Simulation summary

| Compound | Space group | Case | Theory | Remark | Result |
|---|---|---|---|---|---|
| CoNi3Al4 | Im-3m, No. 229 | +0.5% biaxial strain in the (001) plane | SevenNet-0 (machine-learned potential) | - | strain-induced change in total energy 0.181 meV atom⁻¹; average of the two in-plane principal stresses (tension taken as positive) 0.493 GPa |
| Sn2GeSiO8 | Imm2, No. 44 | -2.4% biaxial strain in the (001) plane | rigid-ion Morse (force field) | - | strain-induced change in total energy 17.41 meV atom⁻¹; average of the two in-plane principal stresses (tension taken as positive) -11.58 GPa |
| SiO2 | P6222 | -1.5% biaxial strain in the (10-10) plane | PBEsol | - | strain-induced change in total energy 4.325 meV atom⁻¹; average of the two in-plane principal stresses (tension taken as positive) -3.113 GPa |
| Li2ScTaS4 | P2/m, No. 10 | +3% uniaxial strain along [010] | PET-MAD-S 1.6 (machine-learned potential) | - | strain-induced change in total energy 5.745 meV atom⁻¹; uniaxial stress (+ tensile, − compressive) 3.628 GPa |
| ordered Zr0.25Ti0.75Si | Cmc21, No. 36 | +3% biaxial strain in the (100) plane, other dimensions held | PET-OMat-S (machine-learned potential) | - | strain-induced change in total energy 27.02 meV atom⁻¹; average of the two in-plane principal stresses (tension taken as positive) 8.655 GPa |
| Ga3AlN4 | P-43m | -2% biaxial strain in the (001) plane | PBEsol | - | strain-induced change in total energy 7.769 meV atom⁻¹; average of the two in-plane principal stresses (tension taken as positive) -5.657 GPa |
| GeSSe | - | 2D sheet, +4% biaxial strain in its plane | LAK | doubtful: it includes the strain energy of another functional's geometry | strain-induced change in total energy 24.66 meV atom⁻¹ |
| Si2GeSn | P3m1 | +2% biaxial strain in the (0001) plane, other dimensions held | SevenNet-0 (machine-learned potential) | - | strain-induced change in total energy 7.942 meV atom⁻¹; average of the two in-plane principal stresses (tension taken as positive) 2.440 GPa |
| Zr2Br5Cl3 | P1 | -2.4% biaxial strain in the (010) plane | PBE+D3(BJ) | - | strain-induced change in total energy 4.405 meV atom⁻¹; average of the two in-plane principal stresses (tension taken as positive) -0.921 GPa |
| SrAuAs | P63/mmc | +3% biaxial strain in the (10-10) plane, other dimensions held | PET-OMat-S (machine-learned potential) | - | strain-induced change in total energy 17.00 meV atom⁻¹; average of the two in-plane principal stresses (tension taken as positive) 3.312 GPa |
| Ca2TiSiO6 | P4/mmm, No. 123 | -1.5% uniaxial strain along [001] | PBE | - | strain-induced change in total energy 2.173 meV atom⁻¹; uniaxial stress (+ tensile, − compressive) -4.243 GPa |
| wurtzite aluminum nitride | - | +1.2% shear strain between [0001] and [1-100] | MEAM (force field) | - | strain-induced change in total energy 0.324 meV atom⁻¹; shearing stress 0.831 GPa |
| Nb2SnMoS8 | - | sheet, +3.2% uniaxial strain along a shortest lattice vector | PET-OMat-S (machine-learned potential) | - | strain-induced change in total energy 5.433 meV atom⁻¹; uniaxial membrane stress (negative in compression) 1.608 N/m |
| Ga3B2NP4 | R3m, No. 160 | +6.75% shear strain between [0001] and [11-20] | PBEsol | - | strain-induced change in total energy 13.00 meV atom⁻¹; shearing stress 4.050 GPa |
| Nb3CN2 | C2/m, No. 12 | +3.6% uniaxial strain along [001] | PET-MAD-S 1.6 (machine-learned potential) | - | strain-induced change in total energy 13.24 meV atom⁻¹; uniaxial stress (+ tensile, − compressive) 10.77 GPa |
| GaBAsP | R3m, No. 160 | -0.75% uniaxial strain along [1-100] | LDA | - | strain-induced change in total energy 0.558 meV atom⁻¹; uniaxial stress (+ tensile, − compressive) -1.449 GPa |
| MgSnGe2Sb4 | Cm, No. 8 | +1.5% uniaxial strain along [010] | r2SCAN | doubtful | strain-induced change in total energy 1.465 meV atom⁻¹ |
| B1 zinc oxide | - | -2% biaxial strain in the (111) plane | rigid-ion Morse (force field) | - | strain-induced change in total energy 9.491 meV atom⁻¹; average of the two in-plane principal stresses (tension taken as positive) -8.693 GPa |
| Ge3Si3N8 | R-3m | +3.6% uniaxial strain along [1-100], other dimensions held | PET-OMat-S (machine-learned potential) | - | strain-induced change in total energy 20.13 meV atom⁻¹; uniaxial stress (+ tensile, − compressive) 18.45 GPa |
| bismuth indate | Pnma, No. 62 | +1% biaxial strain in the (001) plane | PBE+D3 | - | strain-induced change in total energy 1.840 meV atom⁻¹; average of the two in-plane principal stresses (tension taken as positive) 2.033 GPa |
| copper cobalt tin selenide | Fmm2, No. 42 | +1.5% shear strain between [100] and [010] | PET-OMat-S (machine-learned potential) | - | strain-induced change in total energy 0.238 meV atom⁻¹; shearing stress 0.209 GPa |
| ReMoO6 | P4/mmm, No. 123 | +2% uniaxial strain along [100] | PBEsol | doubtful | strain-induced change in total energy 9.615 meV atom⁻¹ |
| NiAgAl2 | R3m | +3% biaxial strain in the (0001) plane | PBE | doubtful | strain-induced change in total energy 13.46 meV atom⁻¹ |
| Ga5AlAs6 | Cm, No. 8 | +0.5% biaxial strain in the (001) plane | GFN1-xTB (tight binding) | - | strain-induced change in total energy 0.345 meV atom⁻¹; average of the two in-plane principal stresses (tension taken as positive) 0.466 GPa |
| TaNb2N3 | Cm, No. 8 | -0.8% biaxial strain in the (001) plane | PET-OMAD-S (machine-learned potential) | - | strain-induced change in total energy 2.776 meV atom⁻¹; average of the two in-plane principal stresses (tension taken as positive) -5.185 GPa |
| Y2ScIn3N6 | C2, No. 5 | +0.8% uniaxial strain along [001] | PET-MAD-S 1.6 (machine-learned potential) | - | strain-induced change in total energy 0.723 meV atom⁻¹; uniaxial stress (+ tensile, − compressive) 2.141 GPa |
| ordered SnSe0.5S1.5 | - | 2D sheet, +3% biaxial strain in its plane | PET-OMat-S (machine-learned potential) | - | strain-induced change in total energy 16.75 meV atom⁻¹; average in-plane stress σ2D (+ tensile, − compressive) 2.073 N/m |
| ordered Sc0.5In0.5N | P4/mmm, No. 123 | +1% uniaxial strain along [001] | r2SCAN | - | strain-induced change in total energy 0.880 meV atom⁻¹; uniaxial stress (+ tensile, − compressive) 2.302 GPa |
| H4MgZnO4 | C2/m, No. 12 | +0.75% uniaxial strain along [010] | PET-OMat-S+D3(BJ) (machine-learned potential) | - | strain-induced change in total energy 0.191 meV atom⁻¹; uniaxial stress (+ tensile, − compressive) 1.004 GPa |
| CdI2-type hafnium disulfide | - | -1% uniaxial strain along [1-100] | r2SCAN+D3(BJ)-ATM | - | strain-induced change in total energy 1.025 meV atom⁻¹; uniaxial stress (+ tensile, − compressive) -1.457 GPa |
| InGaN2 | Cm | +1.5% uniaxial strain along [010] | PET-OMat-S (machine-learned potential) | - | strain-induced change in total energy 1.930 meV atom⁻¹; uniaxial stress (+ tensile, − compressive) 2.931 GPa |
| ScMg2Se3F | P-6m2, No. 187 | -1.5% biaxial strain in the (0001) plane | rSCAN | - | strain-induced change in total energy 5.265 meV atom⁻¹; average of the two in-plane principal stresses (tension taken as positive) -3.060 GPa |